Computed values

Compound  Case  Theory  Remark  Energy of the non-flat (heaped or upright) geometry referenced to the flat-lying geometry [eV]
Sb_3 on α-Al2O3(0001) with 15.3 μ-OH per nm² (hydroxylated surface)  unreacted with the surface  r2SCAN+rVV10  this method missed its lab check; the flat form isn't level  0.52
a 3-atom Zn cluster on bare GaAs(110)  unreacted with the surface  rev-vdW-DF2  the same calculation in r2SCAN+rVV10 missed its lab check; may include a change of the surface itself  0.33
adsorbed Nb cluster of size n = 6 on Ti(0001)  unreacted with the surface  PBEsol  the same calculation in r2SCAN+rVV10 missed its lab check; the program warned about an electronic state; the slab's magnetism may be an artefact  -0.13
clean IrO2(110) surface with an adsorbed Cu_4 cluster  unreacted with the surface  RPBE  the same calculation in r2SCAN+rVV10 missed its lab check; may include a change of the surface itself; the thin slab distorts  0.84
Sb_4 adsorbed on 4H-SiC(0001) precovered with 1 ML of H (one atop each topmost Si)  unreacted with the surface  rev-vdW-DF2  the same calculation in r2SCAN+rVV10 missed its lab check  -1.78
5-atom Mg nanocluster on adsorbate-free beta-Si3N4(0001)  unreacted with the surface  PBEsol  the same calculation in r2SCAN+rVV10 missed its lab check; an atom lies within the surface; the surface is metastable, as it has a lower form; the flat form isn't level  1.33
a 5-atom Sb cluster on Ru(0001), with a quarter layer of O in hcp hollows (2×2)  unreacted with the surface  PBEsol  the same calculation in r2SCAN+rVV10 missed its lab check  2.11
adsorbed Mn cluster of size n = 6 on Ir(111)  unreacted with the surface  PBEsol  the same calculation in r2SCAN+rVV10 missed its lab check; the heaped form may be barely stable, or a saddle  1.34
a 6-atom Fe cluster on Co(0001)  unreacted with the surface  r2SCAN+rVV10  this method missed its lab check  0.22
cluster of 2 Nb atoms on a MoSe2 monolayer  unreacted with the surface  PBEsol  the same calculation in r2SCAN+rVV10 missed its lab check; rests on an intact structure that is metastable against reacting with the surface  1.00
adsorbed niobium cluster of 4 atoms on clean monoclinic HfO2(-111)  unreacted with the surface  rev-vdW-DF2  the same calculation in r2SCAN+rVV10 missed its lab check  0.34
Sb_6 on bare Si(100)-p(2×2) with tilted (buckled) dimers  unreacted with the surface  HSE06+D3(BJ)//r2SCAN+rVV10  the same calculation in r2SCAN+rVV10 missed its lab check  0.57
adsorbed Zn cluster of size n = 3 on Cu(100)  unreacted with the surface  RPBE  the same calculation in r2SCAN+rVV10 missed its lab check  0.74
a 2-atom Sb cluster on bare RuO2(110)  unreacted with the surface  PBEsol  the same calculation in r2SCAN+rVV10 missed its lab check; the slab's magnetism may be an artefact  2.24
cluster of 3 Al atoms on a MoTe2 monolayer  unreacted with the surface  rev-vdW-DF2  the same calculation in r2SCAN+rVV10 missed its lab check; the heaped form may be barely stable, or a saddle  0.34
3-atom Ni nanocluster on the clean (10-10) face of wurtzite-type ZnO  unreacted with the surface  r2SCAN+rVV10  this method missed its lab check; rests on an intact structure that is metastable against reacting with the surface; the heaped form may be barely stable, or a saddle  1.20
adsorbed In5 cluster on the basal plane of monolayer 1T-HfS2  unreacted with the surface  PBEsol  the same calculation in r2SCAN+rVV10 missed its lab check; a larger cell may hold a lower, longer shape  0.63
2-atom Zn cluster on TiN(111) capped by 1 ML O occupying the N sites of the following layer  unreacted with the surface  r2SCAN+rVV10  this method missed its lab check; an idealized termination  0.29
5-atom In nanocluster on adsorbate-free beta-Mo2N(001)  unreacted with the surface  PBEsol  the same calculation in r2SCAN+rVV10 missed its lab check  0.58
adsorbed Pt4 cluster on the basal plane of monolayer 1T-PtSe2  unreacted with the surface  r2SCAN+rVV10  this method missed its lab check; rests on an intact structure that is metastable against reacting with the surface  -0.70
a 5-atom Ir cluster on bare monoclinic ZrO2(-111)  unreacted with the surface  r2SCAN+rVV10  this method missed its lab check; the flat form isn't level  -0.54
cluster of 4 rhodium atoms on the bare La2O3(0001) surface, hexagonal polymorph  unreacted with the surface  HSE06+D3(BJ)//r2SCAN+rVV10  the same calculation in r2SCAN+rVV10 missed its lab check; the program warned about an electronic state  -0.03
clean RuAl(110) surface with an adsorbed Au_5 cluster  unreacted with the surface  r2SCAN+rVV10  this method missed its lab check; the program warned about an electronic state; the slab's magnetism may be an artefact  0.39
a 3-atom W cluster on bare monoclinic WO3(001)  unreacted with the surface  PBEsol  the same calculation in r2SCAN+rVV10 missed its lab check; may include a change of the surface itself; an atom lies within the surface; rests on an intact structure that is metastable against reacting with the surface; the flat form may be barely stable, or a saddle; the flat form isn't level  0.35